## Al7Sb9 in F-43m, (2 1 1)-oriented surface
r²SCAN+rVV10 results
surface energy γ: 0.70 J/m2

## Sc2TaC2 in P-3m1
r²SCAN+D4 results
formation energy from the elements: -0.78 eV/atom

## α-MoHg2O4
an independent-particle absorption spectrum (r²SCAN, shifted to HSE06's gap) results
calculated optical absorption edge minus bandgap: 0.15 eV
refractive-index anisotropy at 589 nm: 0.645
589 nm refractive index: 2.56

## NH4ZnF3 in P-4m2
r²SCAN+rVV10 results
volumetric mass density: 3.42 g/cm3
signed distance to the hull of all other phases (positive above): -11 meV atom⁻¹
energy of cohesion: 3.59 eV/atom

## Li4NiPdCu2H12 in R-3m
DFT-r2SCAN results
volumetric mass density: 3.67 g/cm3
signed distance to the hull of all other phases (positive above): 41 meV atom⁻¹
energy of cohesion: 2.75 eV/atom
density of states at the Fermi level: 0.13 per eV per atom

## PtMg in P4/mmm
DFT-PBEsol results
shear modulus G: 66 GPa
Young's modulus (Y): 171 GPa

## K6CdTl6Pb6 in R-3, (11-20) surface
DFT-r2SCAN results
surface energy γ: 0.20 J/m2

## IrNiTa in Pnma, (2 0 1)-oriented surface, spin polarisation off
DFT-r2SCAN results
vacuum work function: 4.37 eV